Simulation summary

Q: What does HSE06 give for AuCoP (P4/nmm)?
A: The DOS near EF (about ±0.2 eV) is 0.246 states/eV per atom.

Q: What does PBEsol give for Sc3AlSi2 (Immm)?
A: The DOS near EF (about ±0.2 eV) is 0.587 states/eV per atom, the VRH shear modulus G is 65.06 GPa, the E_VRH is 159.7 GPa, the ν_VRH is 0.227, the longitudinal acoustic velocity (polycrystalline average) is 7.482 km s⁻¹ and the polycrystalline transverse sound velocity is 4.444 km s⁻¹.

Q: What does LDA give for Se₄TeZn₅ (C2/m)?
A: The DOS near EF (about ±0.2 eV) is 0.256 states/eV per atom.

Task: estimate the HSE12s result for CaLaRu2Sn2 (P4mm) (+4.5% biaxial strain in the (001) plane, other dimensions held).
Answer: DOS near EF (about ±0.2 eV) 0.441 states/eV per atom, strain energy per atom 60.50 meV atom⁻¹ and average in-plane stress (tensile positive) 8.098 GPa

Task: estimate the PBEsol+SOC result for AsAu₅Mg (P4/mmm) (remark: doubtful).
Answer: DOS near EF (about ±0.2 eV) 0.322 states/eV per atom

Q: What does GFN1-xTB (tight binding) give for Se₆Ti₂Zr (R-3) (remark: doubtful: it relaxed to a cell whose proportions differ from the given one's by over 8%)?
A: The DOS near EF (about ±0.2 eV) is 1.717 states/eV per atom.

Q: What does PBEsol give for AlIn₂Ti₃ (P4/mmm) (on the lattice of Sc3In2Al)?
A: The DOS near EF (about ±0.2 eV) is 1.095 states/eV per atom, the Drude plasma energy ħω_p averaged over directions is 3.329 eV, the basal-plane Drude plasma energy ħω_p is 3.793 eV, the orientation-averaged ρλ product is 13.97 10⁻¹⁶ Ω m², the basal-plane resistivity scaling figure of merit (ρ0λ) is 10.67 10⁻¹⁶ Ω m² and the out-of-plane (c-axis) ρλ product is 36.62 10⁻¹⁶ Ω m².

Task: estimate the LAK result for AlSiSrZn₂ (I4mm).
Answer: DOS near EF (about ±0.2 eV) 0.223 states/eV per atom

Q: What does r2SCAN give for NSn₂Zn (P6₃/mmc) (remark: doubtful)?
A: The DOS near EF (about ±0.2 eV) is 0.366 states/eV per atom.

Q: What does PBEsol give for Ta2PtPd (Cmmm) (+0.5% biaxial strain in the (001) plane)?
A: The DOS near EF (about ±0.2 eV) is 0.637 states/eV per atom, the average vF is 5.478 10⁵ m/s, the strain energy per atom is 1.203 meV atom⁻¹ and the average in-plane stress (tensile positive) is 2.568 GPa.

Task: estimate the r2SCAN result for CN₃V₄ (Pmm2) (on the lattice of Ta4CN3).
Answer: DOS near EF (about ±0.2 eV) 0.769 states/eV per atom

Q: What does r2SCAN give for Au₂InSb (Pm) (+1.5% uniaxial strain along [010])?
A: The DOS near EF (about ±0.2 eV) is 0.384 states/eV per atom, the average vF is 9.461 10⁵ m/s, the strain energy per atom is 0.652 meV atom⁻¹ and the longitudinal stress in uniaxial tension (+) or compression (−) is 0.434 GPa.

Q: What does vdW-DF-cx give for MgPtPd2 (P4/mmm) (+1% biaxial strain in the (001) plane)?
A: The DOS near EF (about ±0.2 eV) is 0.947 states/eV per atom, the average vF is 3.697 10⁵ m/s, the strain energy per atom is 0.657 meV atom⁻¹ and the average in-plane stress (tensile positive) is 0.972 GPa.

Task: estimate the HSE12s result for CaZrBi2 (R-3m) (+2.4% uniaxial strain along [1-100]).
Answer: DOS near EF (about ±0.2 eV) 0.182 states/eV per atom, average vF 6.187 10⁵ m/s, strain energy per atom 3.009 meV atom⁻¹ and longitudinal stress in uniaxial tension (+) or compression (−) 1.415 GPa

Q: What does vdW-DF give for AuGaMn (P6₃/mmc)?
A: The DOS near EF (about ±0.2 eV) is 0.560 states/eV per atom, the spin polarization near EF is -46.46 % and the largest single-site spin moment (m_max) is 3.628 Bohr magnetons.

Q: What does OFR2 give for InMg₂PtSr (I4mm)?
A: The DOS near EF (about ±0.2 eV) is 0.524 states/eV per atom.